Computed values

Compound, Symmetry, measured, Theory, Calculated minimum direct energy gap [eV]
hexagonal cesium copper trichloride, P6_122, "CsCuCl3 (hexagonal, P6122): optical gap 2.2 eV (film, 298 K, direct, UV-Vis Tauc plot)", r2SCAN+rVV10, 0.98